DFT results

| crystal | space group | theory | result |
|---|---|---|---|
| rhombohedral C$_{12}$H$_{30}$IN$_{6}$NaO$_{6}$ | R$\bar{3}$ | r2SCAN+rVV10 | per-atom electron population of the occupied H(1s) states 0.6; occupied H 1s band center relative to the valence band maximum -5.67 eV; per-atom electron population of the occupied I(5p) states 5.7; occupied I 5p band center relative to the valence band maximum -0.14 eV |
| orthorhombic PtRbGe$_{2}$ | Cmcm | r2SCAN | per-atom electron population of the occupied Rb(4p) states 6.0; mean energy of the filled rubidium 4p states measured from the Fermi level -12.13 eV; per-atom electron population of the occupied Pt(5d) states 9.0; mean energy of the filled platinum 5d states measured from the Fermi level -3.68 eV; per-atom electron population of the occupied Ge(4s) states 1.6; mean energy of the filled germanium 4s states measured from the Fermi level -8.07 eV |
| C9H11MnN9O2 | C2/c | r2SCAN+rVV10 | per-atom electron population of the occupied N(2p) states 3.3; occupied N 2p band center relative to the valence band maximum -5.47 eV; per-atom electron population of the occupied H(1s) states 0.6; occupied H 1s band center relative to the valence band maximum -6.44 eV |
| monoclinic Ru$_{2}$Sr$_{2}$Si$_{2}$C | C2/m | r2SCAN | per-atom electron population of the occupied Ru(4d) states 7.5; mean energy of the filled ruthenium 4d states measured from the Fermi level -3.05 eV; per-atom electron population of the occupied Si(3p) states 3.1; mean energy of the filled silicon 3p states measured from the Fermi level -2.76 eV; per-atom electron population of the occupied C(2p) states 3.2; mean energy of the filled carbon 2p states measured from the Fermi level -3.92 eV |
| tetragonal InPt$_{5}$Ni$_{2}$La$_{2}$ | P4/mbm | r2SCAN | per-atom electron population of the occupied La(5d) states 2.2; mean energy of the filled lanthanum 5d states measured from the Fermi level -3.35 eV; per-atom electron population of the occupied La(4f) states 0.3; mean energy of the filled lanthanum 4f states measured from the Fermi level -2.17 eV; per-atom electron population of the occupied Ni(3d) states 8.9; mean energy of the filled nickel 3d states measured from the Fermi level -1.43 eV |
| tetragonal CaGe$_{2}$P$_{2}$ | P4$_{2}$mc | r2SCAN | per-atom electron population of the occupied Ge(4s) states 1.3; occupied Ge 4s band center relative to the valence band maximum -9.73 eV; per-atom electron population of the occupied Ge(4p) states 2.6; per-atom electron population of the occupied P(3p) states 4.1; occupied P 3p band center relative to the valence band maximum -3.03 eV |
| triclinic C$_{12}$H$_{36}$AgBiI$_{12}$N$_{4}$ | P$\bar{1}$ | r2SCAN+rVV10 | per-atom electron population of the occupied C(2p) states 3.0; occupied C 2p band center relative to the valence band maximum -5.79 eV; per-atom electron population of the occupied N(2p) states 3.7; occupied N 2p band center relative to the valence band maximum -9.02 eV; per-atom electron population of the occupied H(1s) states 0.6; occupied H 1s band center relative to the valence band maximum -6.67 eV |
| orthorhombic Mg$_{4}$YCa$_{5}$ | Pmmm | r2SCAN | per-atom electron population of the occupied Y(4d) states 2.2; mean energy of the filled yttrium 4d states measured from the Fermi level -0.64 eV |
| monoclinic RuK$_{2}$Cl$_{2}$F$_{4}$ | C2/m | r2SCAN | per-atom electron population of the occupied F(2p) states 5.6; occupied F 2p band center relative to the valence band maximum -4.55 eV |
| MgSbF5 | P21/c | r2SCAN | per-atom electron population of the occupied Sb(5s) states 1.7; occupied Sb 5s band center relative to the valence band maximum -5.05 eV; per-atom electron population of the occupied Sb(5p) states 1.1; occupied Sb 5p band center relative to the valence band maximum -4.38 eV; per-atom electron population of the occupied F(2p) states 5.7; occupied F 2p band center relative to the valence band maximum -3.65 eV |
| rhombohedral Tl$_{4}$K$_{3}$RbCl$_{8}$ | R$\bar{3}$m | r2SCAN+rVV10 | per-atom electron population of the occupied Rb(4p) states 6.0; occupied Rb 4p band center relative to the valence band maximum -9.07 eV; per-atom electron population of the occupied K(3p) states 6.0; occupied K 3p band center relative to the valence band maximum -11.92 eV; per-atom electron population of the occupied Tl(6s) states 1.9; occupied Tl 6s band center relative to the valence band maximum -3.06 eV |
| tetragonal GaFe$_{2}$Si | P4/mmm | r2SCAN | per-atom electron population of the occupied Si(3p) states 2.8; mean energy of the filled silicon 3p states measured from the Fermi level -5.06 eV |
| NaNiPu2S4 | Cmcm | r2SCAN | per-atom electron population of the occupied Ni(3d) states 8.7; mean energy of the filled nickel 3d states measured from the Fermi level -1.80 eV; per-atom electron population of the occupied Pu(6d) states 2.2; per-atom electron population of the occupied Pu(5f) states 5.3; mean energy of the filled plutonium 5f states measured from the Fermi level -0.89 eV; per-atom electron population of the occupied S(3p) states 4.6 |
| tetragonal FeCo$_{2}$Ge | P4/mmm | r2SCAN | per-atom electron population of the occupied Ge(4p) states 3.1; mean energy of the filled germanium 4p states measured from the Fermi level -5.08 eV |
| monoclinic UKRb$_{2}$Te$_{4}$ | P2/m | r2SCAN+rVV10 | per-atom electron population of the occupied Rb(4p) states 6.0; occupied Rb 4p band center relative to the valence band maximum -11.18 eV; per-atom electron population of the occupied K(3p) states 6.0; occupied K 3p band center relative to the valence band maximum -13.27 eV; per-atom electron population of the occupied U(6d) states 2.6; per-atom electron population of the occupied U(5f) states 2.9 |
| hexagonal Bi$_{2}$RuSc$_{6}$ | P$\bar{6}$2m | r2SCAN | per-atom electron population of the occupied Bi(6p) states 4.0; mean energy of the filled bismuth 6p states measured from the Fermi level -3.21 eV |
| SrV3(BO3)4 | P1 | r2SCAN+U | per-atom electron population of the occupied V(3d) states 3.0; occupied V 3d band center relative to the valence band maximum -2.91 eV; per-atom electron population of the occupied B(2p) states 1.0; occupied B 2p band center relative to the valence band maximum -6.29 eV; per-atom electron population of the occupied O(2p) states 5.0; occupied O 2p band center relative to the valence band maximum -4.66 eV |
| monoclinic CuMnHf$_{4}$P$_{2}$ | Pm | r2SCAN | per-atom electron population of the occupied P(3p) states 3.8; mean energy of the filled phosphorus 3p states measured from the Fermi level -4.64 eV |
| ε-Ag3Sn | Pmmn | r2SCAN | per-atom electron population of the occupied Ag(4d) states 9.8; mean energy of the filled silver 4d states measured from the Fermi level -5.07 eV; per-atom electron population of the occupied Sn(5s) states 1.7; mean energy of the filled tin 5s states measured from the Fermi level -7.46 eV; per-atom electron population of the occupied Sn(5p) states 3.2; mean energy of the filled tin 5p states measured from the Fermi level -3.29 eV |
| orthorhombic Fe$_{4}$Ac$_{3}$SrO$_{12}$ | Amm2 | r2SCAN+U | per-atom electron population of the occupied O(2p) states 5.0; mean energy of the filled oxygen 2p states measured from the Fermi level -2.86 eV |
| tetragonal Ir$_{5}$W$_{4}$Ta | P4/mmm | r2SCAN | per-atom electron population of the occupied Ta(5d) states 4.0; mean energy of the filled tantalum 5d states measured from the Fermi level -2.77 eV; per-atom electron population of the occupied W(5d) states 4.9; mean energy of the filled tungsten 5d states measured from the Fermi level -3.27 eV; per-atom electron population of the occupied Ir(5d) states 7.8; mean energy of the filled iridium 5d states measured from the Fermi level -3.62 eV |
| tetragonal Zn$_{3}$Ir | I4/mmm | r2SCAN | per-atom electron population of the occupied Ir(5d) states 8.7; mean energy of the filled iridium 5d states measured from the Fermi level -2.78 eV; per-atom electron population of the occupied Zn(3d) states 10; mean energy of the filled zinc 3d states measured from the Fermi level -7.80 eV |
| rhombohedral Pd$_{6}$La$_{2}$SiB | R$\bar{3}$m | r2SCAN | per-atom electron population of the occupied Si(3p) states 3.0; mean energy of the filled silicon 3p states measured from the Fermi level -3.19 eV; per-atom electron population of the occupied B(2p) states 2.5; mean energy of the filled boron 2p states measured from the Fermi level -4.36 eV |
| monoclinic GaZn$_{3}$Ir$_{2}$ | C2/c | r2SCAN | per-atom electron population of the occupied Ir(5d) states 8.4; mean energy of the filled iridium 5d states measured from the Fermi level -2.84 eV; per-atom electron population of the occupied Zn(3d) states 10; mean energy of the filled zinc 3d states measured from the Fermi level -7.28 eV; per-atom electron population of the occupied Ga(4s) states 1.4; mean energy of the filled gallium 4s states measured from the Fermi level -6.86 eV |
| tetragonal BiSnPd$_{6}$ | P4/mmm | r2SCAN | per-atom electron population of the occupied Bi(6s) states 1.7; mean energy of the filled bismuth 6s states measured from the Fermi level -11.52 eV; per-atom electron population of the occupied Bi(6p) states 2.9; mean energy of the filled bismuth 6p states measured from the Fermi level -4.76 eV |
| Cm(CO3)F | P-62m | r2SCAN | Cm 6d electron count per atom (filled states) 1.0; occupied Cm 6d band center relative to the VBM -4.40 eV; Cm 5f electron count per atom (filled states) 7.1; occupied Cm 5f band center relative to the VBM -0.94 eV; per-atom electron population of the occupied C(2p) states 1.4; occupied C 2p band center relative to the valence band maximum -6.22 eV |
| monoclinic Cu$_{3}$Pd$_{7}$ | C2/m | r2SCAN | per-atom electron population of the occupied Pd(4d) states 9.3; mean energy of the filled palladium 4d states measured from the Fermi level -2.64 eV; per-atom electron population of the occupied Cu(3d) states 9.8; mean energy of the filled copper 3d states measured from the Fermi level -2.06 eV |
| monoclinic C$_{6}$H$_{6}$MnN$_{4}$S$_{2}$ | P2$_{1}$/c | r2SCAN+rVV10 | per-atom electron population of the occupied H(1s) states 0.6; occupied H 1s band center relative to the valence band maximum -6.51 eV; per-atom electron population of the occupied S(3p) states 4.3; occupied S 3p band center relative to the valence band maximum -2.62 eV |
| AgAu2F12 | P-1 | r2SCAN+rVV10 | per-atom electron population of the occupied Ag(4d) states 9.2; occupied Ag 4d band center relative to the valence band maximum -2.32 eV; per-atom electron population of the occupied Au(5d) states 7.9; occupied Au 5d band center relative to the valence band maximum -5.37 eV; per-atom electron population of the occupied F(2p) states 5.5; occupied F 2p band center relative to the valence band maximum -2.65 eV |
| hexagonal InRhCa | P$\bar{6}$2m | r2SCAN | per-atom electron population of the occupied Rh(4d) states 8.8; mean energy of the filled rhodium 4d states measured from the Fermi level -1.83 eV; per-atom electron population of the occupied In(5s) states 1.3; mean energy of the filled indium 5s states measured from the Fermi level -5.76 eV; per-atom electron population of the occupied In(5p) states 2.2; mean energy of the filled indium 5p states measured from the Fermi level -2.58 eV |
| triclinic C$_{13}$H$_{11}$Br$_{2}$NO$_{3}$S$_{2}$ | P$\bar{1}$ | r2SCAN+rVV10 | per-atom electron population of the occupied C(2p) states 2.6; occupied C 2p band center relative to the valence band maximum -5.46 eV; per-atom electron population of the occupied H(1s) states 0.6; occupied H 1s band center relative to the valence band maximum -5.82 eV; per-atom electron population of the occupied O(2p) states 4.6; occupied O 2p band center relative to the valence band maximum -4.43 eV |
| cubic Co$_{4}$La$_{3}$Si$_{4}$ | I$\bar{4}$3m | r2SCAN | per-atom electron population of the occupied La(5d) states 2.4; mean energy of the filled lanthanum 5d states measured from the Fermi level -2.89 eV; per-atom electron population of the occupied La(4f) states 0.2; mean energy of the filled lanthanum 4f states measured from the Fermi level -1.78 eV; per-atom electron population of the occupied Co(3d) states 7.9; mean energy of the filled cobalt 3d states measured from the Fermi level -2.03 eV |